We ran RPBE on silicon substituted for titanium at the (131) twin boundary in C54-structured TiSi<sub>2</sub> (one antisite atom per 0.73 nm², with a the shortest axis and c the longest) (remark: not checked against measurements) and found that its min E<sub>seg</sub> vs. substitutional solute in bulk TiSi<sub>2</sub> (E<sub>seg</sub> < 0: segregation favored) is -1.17 eV. We ran DFT (r2SCAN) on the Cl_Ti substitutional defect at the coherent heterointerface of C54 TiSi<sub>2</sub>(001) and α-quartz SiO<sub>2</sub>(0001) (O-terminated) (solute coverage of one atom per 0.59 nm², surface unit cells matched 1:1, relative rotation 0.1°, -2.9% and -3.4% strain on SiO<sub>2</sub>, a < b < c setting) (remark: not checked against measurements; an idealized interface, with no sites tried inside the SiO2; may not be fully relaxed; the solute relaxes over 1 Å off that site) and found that its min E<sub>seg</sub> vs. substitutional solute in bulk TiSi<sub>2</sub> (E<sub>seg</sub> < 0: segregation favored) is -4.29 eV. When Si substituting for Ti at the coincidence interface of C54 TiSi2(001) with Ti-terminated TiN(111) (antisite density one per 1.38 nm², 7:19 coincidence cell, 4.2° rotation, TiN strained by -3.1% and -3.6%, cell setting with a shortest and c longest) is calculated with DFT (PBEsol) (remark: not checked against measurements; an idealized interface, with no sites tried inside the TiN; the host has moments that may be an artifact; the interface was relaxed in a higher electronic state), the min E<sub>seg</sub> vs. substitutional solute in bulk TiSi<sub>2</sub> (E<sub>seg</sub> < 0: segregation favored) is -3.13 eV. We ran DFT (PBEsol) on S substituting for Ti at the metastable form of the coincidence interface of C54 TiSi2(001) with N-terminated wurtzite AlN(000-1) (solute coverage of one atom per 0.79 nm², surface unit cells matched 4:9, relative rotation 0.1°, 2.5% and 1.9% strain on AlN, a < b < c setting) (remark: not checked against measurements; an idealized interface, with no sites tried inside the AlN; the clean interface may be only metastable; the solute relaxes over 1 Å off that site) and found that its min E<sub>seg</sub> vs. substitutional solute in bulk TiSi<sub>2</sub> (E<sub>seg</sub> < 0: segregation favored) is -3.34 eV.